Computed values

At the r²SCAN level, an N dangling bond (backed by two Si) near the interface of Si₃N₄ on Si(001) (3.0 Å into the amorphous Si3N4 from interface 1, total charge 0, reaction: N-H + H′2 → N-H′ + HH′) (remark: one path at one site in one model; not checked against measurements) shows an initial-state energy relative to the isolated neutral passivated site and gas-phase H₂ of 0.32 eV and an energy of the transition state with respect to a lone neutral passivated site and a free H₂ molecule of 2.33 eV.
According to r²SCAN+rVV10, a dangling bond of Ge3≡Ge• type near the Ge(001)/HfO₂ interface (0.7 Å into the Ge from interface 2, the lower (001) face of Ge against HfO2, total charge 0, reaction: Ge-H + H′2 → Ge-H′ + HH′) (remark: one path at one site in one model; an end point may not be fully relaxed; the path dips below its start; not checked against measurements) has an initial-state energy relative to the isolated neutral passivated site and gas-phase H₂ of -0.08 eV.
According to r²SCAN, an N dangling bond bonded to three Ga, close to the interface of SiO₂ on polar GaN faces (0.9 Å into the GaN from interface 2, the N face, (000-1), of GaN against SiO2, total charge 0, reaction: N-H + H′2 → N-H′ + HH′) (remark: one path at one site in one model; not checked against measurements) has an initial-state energy relative to the isolated neutral passivated site and gas-phase H₂ of -0.01 eV, an energy of the transition state with respect to a lone neutral passivated site and a free H₂ molecule of 2.43 eV and a final-state energy relative to the isolated neutral passivated site and gas-phase H₂ of -0.01 eV.
At the r²SCAN level, an O dangling bond with one Si back-bond near the SiO₂/Si₀.₅Ge₀.₅(001) interface, with the Si₀.₅Ge₀.₅ strained to Si (5.3 Å into the amorphous SiO2 from interface 1, total charge 0, reaction: O-H + H′2 → O-H′ + HH′) (remark: one path at one site in one model; the reactants have a lower arrangement; the same calculation in HSE06 missed its lab check) shows an initial-state energy relative to the isolated neutral passivated site and gas-phase H₂ of 0.13 eV.